Simulation summary

crystal, case, theory, remark, ground-state QTAIM charge of Pd [e], "final-state Bader charge of Pd, including the core-hole charge [e]", range of initial-state Pd 3d5/2 core-level shifts among like atoms (max − min) [eV]
bare Pd(111) surface, "surface Pd atom (bonded to 9 Pd, and to F of the adsorbate; level with the adsorbate-free surface's top heavy atom; one of 6 alike) beside reacted F2 (split into 2 × F (on Pd)), at a coverage of 0.95/nm²", r²SCAN on r²SCAN+rVV10 geometries, other products may be lower, 0.15, 0.29, 0.06